{"compound": "Cu₄Y₂Zn₅", "space_group": "Immm, No. 71", "method": "DFT (r2SCAN)", "R(450 nm) [%]": 51, "R(550 nm) [%]": 67, "R(633 nm) [%]": 70, "R(650 nm) [%]": 70}
{"compound": "Bi₂LaO₆", "space_group": "P3̄1m, No. 162", "method": "DFT (r2SCAN)", "R(450 nm) [%]": 18, "R(550 nm) [%]": 16, "R(633 nm) [%]": 13, "R(650 nm) [%]": 13}
{"compound": "Ag₄CaMg₆", "space_group": "P6̄m2, No. 187", "method": "DFT (r2SCAN)", "R(450 nm) [%]": 73, "R(550 nm) [%]": 79, "R(633 nm) [%]": 85, "R(650 nm) [%]": 86}
{"compound": "Al₂Y", "space_group": "P6₃/mmc, No. 194", "method": "DFT (r2SCAN)", "R(450 nm) [%]": 57, "R(550 nm) [%]": 60, "R(633 nm) [%]": 59, "R(650 nm) [%]": 58}